Computed values

formula; symmetry; case; method; remark; result
O-vacancy defect in a-In-Ga-Zn-O of metal composition In:Ga:Zn = 4:2:3 (atomic); -; mean over 4 sites with 3 In + 1 Zn around the O site, Fermi level at the conduction band minimum, against ½O2; HSE; "a learned potential made the glass; not checked against measurements; some of its traps are shallow in r2SCAN, and may ionise in a larger cell"; formation energy in charge state 0 3.31 eV
Ir(CO)⁺ + PF3 + 2e⁻ channel in electron ionization of gas-phase Ir(CO)(PF3); -; -; ωB97M-V//ωB97X-D3(BJ); not checked against measurements; reaction threshold energy from thermochemistry at 0 K 10.25 eV
amorphous Si42C10O64 cell representing H-free SiOC with 9 at.% C; -; one Cl2 molecule, at one cell's lowest site, centred 3.33 Å from the nearest atom of the undisturbed glass, closest contact Cl to O 2.76 Å, at rest; r2SCAN+rVV10; "the glass is a bond-switching model; for the intact gas, which may also react with the glass"; "largest harmonic wavenumber of the guest species with the host immobilized 540 cm^-1; harmonic wavenumber ν̃ of the 2nd highest guest mode in a rigid glass matrix 100 cm^-1; 3rd highest harmonic eigenfrequency of the guest with the glass immobilised 80 cm^-1; 4th highest harmonic eigenfrequency of the guest with the glass immobilised 60 cm^-1; 5th highest harmonic eigenfrequency of the guest with the glass immobilised 50 cm^-1; 6th highest harmonic eigenfrequency of the guest with the glass immobilised 40 cm^-1"
NO adsorbed on the Pt(111) surface; -; -; detailed balance with unit sticking on r2SCAN+rVV10//rev-vdW-DF2; the same calculation in rev-vdW-DF2 missed its lab check on binding energies; "log10(kd/s⁻¹) for desorption at 200 °C -5.7; log10(kd/s⁻¹) for desorption at 300 °C -1.8; log10(kd/s⁻¹) for desorption at 400 °C 0.9"
hydroxylated rutile SnO2(110), with 4.7 terminal OH and 4.7 bridging OH per nm², after adsorbing 0.8 HCl per nm²; -; 1.29 nm² cell; rev-vdW-DF2//r2SCAN+rVV10; sensitive to the slab's thickness; ΔE_vac vs. the unmodified surface (referenced to the potential deep in the slab) 0.03 eV
cubic scandium oxide; -; boron atom occupying an oxygen lattice site; HSE; "an unsure finite-size correction; a charge may not be stable; the host's gap may be too narrow"; "charge-state transition level (5+/4+) referenced to the VBM 2.96 eV; charge-state transition level (5+/4+) under the CBM 2.76 eV"
InGaZnO4 (IGZO); P2/m; antisite zinc on the indium sublattice, Ga and Zn ordered in rows, charge 0, spin 1/2, on the In site with 6 O at a mean 2.19 Å, about C2h symmetry, nucleus: In with 6 O at 2.16 to 2.23 Å, 2.18 Å from the atom with the most spin, mean of 4 alike; HSE; the isotropic part lacks core polarization; "A(¹¹⁵In) principal value (smallest in magnitude) -36.7 MHz; indium-115 hyperfine tensor eigenvalue with the second-largest absolute value -37.0 MHz; ¹¹⁵In hyperfine A-tensor eigenvalue with the largest absolute value -37.9 MHz"
isolated W adatom on Au(111); -; -; transition-state theory on PBEsol with r2SCAN+rVV10's prefactor; "the same calculation in r2SCAN+rVV10 missed its lab check on barriers; the adatom is metastable, as it's lower once it enters or rearranges the surface; only a scale, as the barrier is under 3 kT"; "surface-diffusion hop rate per path, lowest-barrier direction, 25 °C 2.9e+11 s⁻¹; surface-diffusion hop rate per path, lowest-barrier direction, 100 °C 4.2e+11 s⁻¹; surface-diffusion hop rate per path, lowest-barrier direction, 250 °C 6.4e+11 s⁻¹; surface-diffusion hop rate per path, lowest-barrier direction, 400 °C 8.1e+11 s⁻¹"
gas-phase reaction WCl5 → WCl4 + Cl; -; -; a collision-limit estimate on ωB97M(2)//PBE0-D3(BJ) with Lindemann falloff; "not checked against measurements; spin-orbit coupling is treated only roughly"; decadic logarithm of the maximum rate coefficient in s⁻¹ at 300 °C in 100 Pa of N2 -7.9
dissociative electron attachment to gas-phase ZrF4(PH3) yielding F⁻ and ZrF3(PH3); -; -; PBE0-D3(BJ)//ωB97X-D3(BJ); not checked against measurements; reaction threshold energy from thermochemistry at 0 K 3.30 eV
GaN (gallium nitride); -; molybdenum at an interstitial site, net spin 2 μB at charge +4 and 3 μB at charge +3, in a metastable form at charge +4; HSE; "from an extrapolated curve; such barriers missed their lab check, and real ones can be far lower"; classical activation energy for electron capture at charge +4, from the CC diagram 1.14 eV
Cl-modified (100) Si (2×1 reconstruction, starting termination of one H per dimer atom, 5.1 Cl-for-H substitutions per nm²); -; recoil ejection of Cl from the surface, kick along the outward normal to the Cl atom, which has 1 Cl-Si bond to the surface and is outermost, 1.18 nm² cell at 0 K, one trajectory after a recoil of 5.07 eV; r2SCAN molecular dynamics; -; "upward displacement of the Cl atom at 10.16 fs 0.51 Å; upward displacement of the Cl atom at 22.5 fs 1.04 Å; upward displacement of the Cl atom at 37.9 fs 1.56 Å; upward displacement of the Cl atom at 55.5 fs 2.02 Å; upward displacement of the Cl atom at 81.9 fs 2.53 Å"